Computed values

We ran r2SCAN + T-matrix and Boltzmann transport on a W substitutional on C (WC) in 4H-SiC (4H, W_C(h), off-center and interstitial-plus-vacancy-like, charge +3, 1 unpaired electron, [W_C] = 1e20 cm⁻³, free-carrier scattering not included) (remark: this method missed its lab check on dopants that give free carriers; the defect's scattering is probably a little low; leaves out scattering by the defect's spin or reorientation) and found that its phonon thermal conductivity normal to the c-axis at 300 K is 87.3 W m-1 K-1 and its κ<sub>L</sub> ∥ c at 300 K is 82.6 W m-1 K-1.